Computed values

PBE0-D3(BJ)/SMD//B3LYP-D4 with 12 explicit outer waters predicts that the aqueous equilibrium [Pt(NH3)3(H2O)]²⁺ ⇌ [Pt(NH3)3(OH)]⁺ + H⁺ (remark: the same calculation in ωB97M-V/SMD missed its lab check; the method's mean absolute error on like measurements is 2.2 log units) has a pKa at 25 °C of 1.3.

r2SCAN+rVV10 with HSE06 band edges + a hydrogenic model with r2SCAN's band mass predicts that an Er dopant on a Mg site (Er_Mg) in MgZnSe2 (magnesium zinc selenide) (space group P-4m2) (an ordered alloy, with chemical potentials relative to the elements of 0 eV for Er and 0 eV for Mg) (remark: the guest's 4f shell is frozen; not checked against measurements) has a formation energy with Fermi level at valence band top (charge 0) of 0.57 eV.

HSE06-D3(BJ)//r2SCAN+rVV10 gives the ligand transfer F* + Ga(NMe2)3 → NMe2* + GaF(NMe2)2, which hands NMe2 to a top In atom (originally bonded to 3 O and 3 F) on fluorinated bixbyite In2O3(111), with 3.4 F per nm² (1.78 nm² cell) (remark: r2SCAN+rVV10 missed its lab check on barriers; a higher saddle may lie on the way) a transition-state energy (relative to the separated reactants) of -0.79 eV.

r²SCAN predicts that an O atom (bonded to 1 Ga and 2 Zn; 3.01 Å from the defect) (the higher in coupling of 2 such) at an O vacancy holding one H (charge -1; as H on metal; the missing O was bonded to 1 Ga and 2 Zn; nearest metals Ga at 1.8 Å, Zn at 1.9 Å, Zn at 2.5 Å, Ga at 2.9 Å and Zn at 3.4 Å) in amorphous oxide with a metal composition of In:Ga:Zn = 1:3:6 (remark: such values missed their lab check; a learned potential made the glass; it may ionize in a larger cell; metals trap two of the electrons, and in HSE06 such forms are almost never as stable as charge +1) has a quadrupole coupling C_Q of ¹⁷O of 4.85 MHz and a field-gradient asymmetry η of 0.23.

RPBE predicts that Cu substituting for Al at the NiAl(110)/Si-terminated 3C-SiC(111) coincidence interface (one solute atom per 1.16 nm², matched at 10:14 surface cells, rotated by 10.9°, SiC strained by 1.4% and -0.6%) (remark: the same calculation in r2SCAN missed its lab check; an idealized interface, with no sites tried inside the SiC; includes a transfer of charge that parted faces wouldn't have) has a Rice-Wang change in the work of separation per solute atom (negative if embrittling) (solute on the SiC fracture surface) of 1.38 eV.

r2SCAN+rVV10 predicts that WF6 on a GaN(10-10) slab terminated by one OH per top Ga atom and one H per top N atom (coverage 1.01 per nm², intact) (remark: not checked against measurements; at best metastable, as a reacted form is lower in r2SCAN+rVV10; a bond of the surface opens) has an adsorption energy (negative if bound) of -1.43 eV.

r²SCAN gives the complex formed by a Mg dopant on a Zn site and a vacant Zn site (Mg_Zn–Va_Zn) in zinc-blende ZnS (in the lowest form on its migration path) (remark: a rival form or path lies close; not checked against measurements) a lowest principal value of the elastic dipole (positive if it expands the crystal) (charge -2, Fermi level at the valence band top) of -2.1 eV, a middle principal value of the elastic dipole (positive if it expands the crystal) (charge -2, Fermi level at the valence band top) of -1.5 eV and a highest principal value of the elastic dipole (positive if it expands the crystal) (charge -2, Fermi level at the valence band top) of -1.3 eV.

HISS predicts that the complex formed by an interstitial H atom and a native O interstitial (H_i–O_i) in baddeleyite-type hafnium oxide (net spin 1 μB at charge -2 and 0 μB at charge -3, in a metastable form at charge -2) (remark: one charge is never the lowest (negative U); the pair isn't bound at some charges; such barriers missed their lab check, and real ones can be far lower) has a classical capture barrier from the configuration-coordinate curves (electron capture at charge -2) of 0.11 eV and a Marcus capture barrier (electron capture at charge -2) of 0.19 eV.

r²SCAN gives (Mg, W) co-doped layered hexagonal AlN with 37.5% Mg and 12.5% W on the cation sites, layers held flat (stress-free, one quasi-random Al24Mg18W6N48 cell) (remark: not checked against measurements; a structure wasn't relaxed in its final electronic state; a structure has almost no gap, so the k-mesh may be too coarse; sensitive to the k-mesh or electronic state) an energy relative to the wurtzite phase of 26.7 meV per formula unit.

LC-ωPBE-D3(BJ)/SMD//B3LYP-D4 gives the aqueous cleavage of the Si-C bond of Si(OH)2-CH2 in the ring Si(OH)2CH2(SiH2CH2)2 (a cluster model of SiC or SiCO) by HF (3 further explicit waters, etchant at 1 mol/L, associative path) (remark: this method missed its lab check) a Gibbs energy of the reactant complex relative to the separated reactants (25 °C) of 22.4 kJ/mol, a Gibbs energy of the first transition state relative to the separated reactants (Si-F forms and 2 H transfers, 25 °C) of 93.1 kJ/mol, a Gibbs energy of the intermediate relative to the separated reactants (adduct, 25 °C) of 80.1 kJ/mol, a Gibbs energy of the second transition state relative to the separated reactants (Si-C breaks and 2 H transfers, 25 °C) of 183.1 kJ/mol and a Gibbs energy of the product complex relative to the separated reactants (25 °C) of -71.3 kJ/mol.

r2SCAN+rVV10 predicts that the initially bare SrO-terminated tetragonal SrTiO3(001) surface with 2 Cl in place of each of 5.0 O per nm² (1.21 nm² cell) (remark: a rebuilt layer, which a real surface needn't reach; from a provisional projection) has a mean ICOHP of the intact back bonds to O before the modification (surface Ti bonded to 1 Cl of the added atoms) of -4.44 eV and a mean ICOHP of the intact back bonds to O after the modification (surface Ti bonded to 1 Cl of the added atoms) of -4.88 eV.

rev-vdW-DF2 predicts that CH3C(O)2CHC(CH)O(a) → CH3C(O)2CHC(C)O(a) + H(a) on the Rh(100) facet (remark: this method missed its lab check) has an activation barrier from the adsorbed reactant of 0.69 eV.

r2SCAN ΔSCF on r2SCAN+rVV10 geometries gives a Cl atom (in Cl3Ti; bonded to Ti, and to Ir of the surface; one of 2 alike) of the adsorbed product of the step TiCl4 → TiCl3* + Cl* on clean Ir(111) (coverage 0.98 per nm²) (remark: not checked against measurements; the product may have lower forms) a core-level Cl 2p3/2 binding-energy shift (relative to Cl bonded to Ti in gaseous TiCl4, after adding the adsorbate-free surface's work function) of -1.87 eV, an initial-state part of the Cl 2p3/2 shift (relative to Cl bonded to Ti in gaseous TiCl4, after adding the adsorbate-free surface's work function) of 0.77 eV and a final-state (screening) part of the Cl 2p3/2 shift (relative to Cl bonded to Ti in gaseous TiCl4, after adding the adsorbate-free surface's work function) of -2.64 eV.

rev-vdW-DF2 gives the band of the rock of CH3 bonded to three Mo (mixed with the symmetric Mo-C stretch of CH3 bonded to three Mo; the lower in wavenumber of 2 such; one mode per cell) at the reacting site before the step Me* → CH2* + H* (earlier: Me is adsorbed alone) on clean Mo(110) (1.1 nm² cell) (remark: not checked against measurements) an infrared intensity (per cell, field normal to the surface) of 0.0 km/mol.

RPBE//r2SCAN+rVV10 gives the etch step (*O)SiF3 + HF(g) → *OH + SiF4(g) (HF breaking the last Si-O back bond; once the site has reacted with 2 HF) on α-cristobalite SiO2(101) with 4.9 NH2 per nm² (1.63 nm² cell) (remark: not checked against measurements; a better way to the gas may need less; the surface is metastable, as it has a lower form) a desorption energy of the gaseous product of -0.18 eV.

HSE06 on r2SCAN geometries predicts that an In atom (bonded to 6 O at 2.09 to 2.37 Å) in amorphous In-Zn oxide (In:Zn = 1:3) (defect-free, quenched sample 6) (remark: such values missed their lab check, which had only other elements; a learned potential made the glass; the sign means little, as η is near 1) has a quadrupole coupling C_Q of ¹¹⁵In of 241 MHz.